{"formula": "AlIn3Ga4As8", "sg": "#160", "xc": "PBEsol", "energy of mixing ΔE_mix (reference states: InGaAs2 and AlGaAs2, both in space group R3m) [meV/atom]": 3.064}
{"formula": "AlInGa2As4", "sg": "#6", "xc": "PBE0", "remark": "doubtful: it includes the strain energy of another functional's geometry", "energy of mixing ΔE_mix (reference states: InGaAs2 and AlGaAs2, both in space group R3m) [meV/atom]": 3.835}